DFT results

When valence-band holes in AgCuHgSiS4 [I-4] is calculated with HSE06 + SOC, the Seebeck coefficient (1e+18 cm⁻³ doping, 900 K) is 810 uV/K, the Seebeck coefficient (1e+19 cm⁻³ doping, 900 K) is 613 uV/K, the Seebeck coefficient (1e+20 cm⁻³ doping, 900 K) is 415 uV/K and the Seebeck coefficient (1e+21 cm⁻³ doping, 900 K) is 221 uV/K.
We ran HSE06 + SOC on negative charge carriers (e⁻) in skippenite (Bi2TeSe2) [R-3m] and found that its Seebeck coefficient (1e+18 cm⁻³ doping, 900 K) is -58 uV/K.
When valence-band holes in ZnTe (zinc telluride) [P6_3mc] is calculated with HSE06 + SOC, the Seebeck coefficient (1e+18 cm⁻³ doping, 900 K) is 595 uV/K, the Seebeck coefficient (1e+19 cm⁻³ doping, 900 K) is 398 uV/K, the Seebeck coefficient (1e+20 cm⁻³ doping, 900 K) is 209 uV/K and the Seebeck coefficient (1e+21 cm⁻³ doping, 900 K) is 72 uV/K.
We ran r2SCAN + SOC on valence-band holes in Bi3AsTe6 [R3m] (remark: The undoped crystal's own electrons and holes change the coefficient by 10 μV/K or more up to 10¹⁹ per cm³ at 300 K, up to 10²⁰ at 600 K and up to 10²⁰ at 900 K, and the second set's often at heavier doping and lower temperature too. Those values, of which some even have their sign reversed, hang on the gap, and on giving electrons and holes the same relaxation time. r2SCAN usually makes a gap too narrow. HSE06 gives these bands a gap of 0.07 eV) and found that its Seebeck coefficient (1e+18 cm⁻³ doping, 900 K) is -9 uV/K, its Seebeck coefficient (1e+19 cm⁻³ doping, 900 K) is 7 uV/K, its Seebeck coefficient (1e+20 cm⁻³ doping, 900 K) is 122 uV/K and its Seebeck coefficient (1e+21 cm⁻³ doping, 900 K) is 103 uV/K.
When valence-band holes in Y3AlC3 [Pmma] is calculated with r2SCAN + SOC (remark: The undoped crystal's own electrons and holes change the coefficient by 10 μV/K or more up to 10²¹ per cm³ at 300 K, up to 10²¹ at 600 K and up to 10²¹ at 900 K, and the second set's often at heavier doping and lower temperature too. Those values, of which some even have their sign reversed, hang on the overlap, and on giving electrons and holes the same relaxation time. r2SCAN can close a real gap. HSE06 gives these bands no gap), the Seebeck coefficient (1e+20 cm⁻³ doping, 900 K) is -3 uV/K.
We ran HSE06 + SOC on valence-band holes in InS (indium monosulfide) [P-6m2] and found that its Seebeck coefficient (1e+21 cm⁻³ doping, 900 K) is 68 uV/K.
When holes in NaCuO2 [C2/m] is calculated with HSE06 + SOC, the Seebeck coefficient (1e+18 cm⁻³ doping, 900 K) is 886 uV/K, the Seebeck coefficient (1e+19 cm⁻³ doping, 900 K) is 688 uV/K, the Seebeck coefficient (1e+20 cm⁻³ doping, 900 K) is 490 uV/K and the Seebeck coefficient (1e+21 cm⁻³ doping, 900 K) is 295 uV/K.
When valence-band holes in SrMg2FeH8 [P-3m1] is calculated with HSE06 + SOC (remark: The holes are so heavy that they may hop rather than move in bands, which the calculation assumes), the Seebeck coefficient (1e+18 cm⁻³ doping, 900 K) is 926 uV/K, the Seebeck coefficient (1e+19 cm⁻³ doping, 900 K) is 727 uV/K, the Seebeck coefficient (1e+20 cm⁻³ doping, 900 K) is 529 uV/K and the Seebeck coefficient (1e+21 cm⁻³ doping, 900 K) is 331 uV/K.
When valence-band holes in 21R-silicon carbide is calculated with HSE06 + SOC, the Seebeck coefficient (1e+18 cm⁻³ doping, 900 K) is 743 uV/K, the Seebeck coefficient (1e+19 cm⁻³ doping, 900 K) is 545 uV/K and the Seebeck coefficient (1e+20 cm⁻³ doping, 900 K) is 348 uV/K.
When negative charge carriers (e⁻) in TaSe3 (tantalum triselenide) [P2_1/m] is calculated with r2SCAN + SOC (remark: The undoped crystal's own electrons and holes change the coefficient by 10 μV/K or more up to 10²⁰ per cm³ at 300 K, up to 10²⁰ at 600 K and up to 10²¹ at 900 K, and the second set's often at heavier doping and lower temperature too. Those values, of which some even have their sign reversed, hang on the overlap, and on giving electrons and holes the same relaxation time. r2SCAN can close a real gap. HSE06 gives these bands no gap), the Seebeck coefficient (1e+18 cm⁻³ doping, 900 K) is 17 uV/K, the Seebeck coefficient (1e+19 cm⁻³ doping, 900 K) is 16 uV/K and the Seebeck coefficient (1e+20 cm⁻³ doping, 900 K) is 9 uV/K.
We ran HSE06 + SOC on valence-band holes in Si2Te [Cmcm] and found that its Seebeck coefficient (1e+19 cm⁻³ doping, 900 K) is -3 uV/K.
When negative charge carriers (e⁻) in Bi2Sn3Te2S4 [R-3m] is calculated with r2SCAN + SOC (remark: The undoped crystal's own electrons and holes change the coefficient by 10 μV/K or more up to 10¹⁹ per cm³ at 300 K, up to 10¹⁹ at 600 K and up to 10²⁰ at 900 K, and the second set's often at heavier doping and lower temperature too. Those values, of which some even have their sign reversed, hang on the gap, and on giving electrons and holes the same relaxation time. r2SCAN usually makes a gap too narrow. HSE06 gives these bands a gap of 0.12 eV), the Seebeck coefficient (1e+19 cm⁻³ doping, 900 K) is 11 uV/K.
When valence-band holes in C4H14F5N2Sc [Ibam] is calculated with HSE06 + SOC (remark: The holes are so heavy that they may hop rather than move in bands, which the calculation assumes), the Seebeck coefficient (1e+18 cm⁻³ doping, 900 K) is 832 uV/K, the Seebeck coefficient (1e+19 cm⁻³ doping, 900 K) is 633 uV/K, the Seebeck coefficient (1e+20 cm⁻³ doping, 900 K) is 434 uV/K and the Seebeck coefficient (1e+21 cm⁻³ doping, 900 K) is 232 uV/K.
When holes in C8H7CuO2S [Pc] is calculated with r2SCAN + SOC, the Seebeck coefficient (1e+18 cm⁻³ doping, 900 K) is 588 uV/K, the Seebeck coefficient (1e+19 cm⁻³ doping, 900 K) is 391 uV/K and the Seebeck coefficient (1e+20 cm⁻³ doping, 900 K) is 194 uV/K.
We ran r2SCAN + SOC on valence-band holes in TaPtS5 [Cmcm] (remark: The undoped crystal's own electrons and holes change the coefficient by 10 μV/K or more up to 10²⁰ per cm³ at 300 K, up to 10²¹ at 600 K and up to 10²¹ at 900 K, and the second set's often at heavier doping and lower temperature too. Those values hang on the overlap, and on giving electrons and holes the same relaxation time. r2SCAN can close a real gap. HSE06 gives these bands no gap) and found that its Seebeck coefficient (1e+18 cm⁻³ doping, 900 K) is 5 uV/K and its Seebeck coefficient (1e+20 cm⁻³ doping, 900 K) is 6 uV/K.
When holes in ScInO3 [P63/mmc] is calculated with HSE06 + SOC, the Seebeck coefficient (1e+18 cm⁻³ doping, 900 K) is 914 uV/K, the Seebeck coefficient (1e+19 cm⁻³ doping, 900 K) is 715 uV/K, the Seebeck coefficient (1e+20 cm⁻³ doping, 900 K) is 517 uV/K and the Seebeck coefficient (1e+21 cm⁻³ doping, 900 K) is 319 uV/K.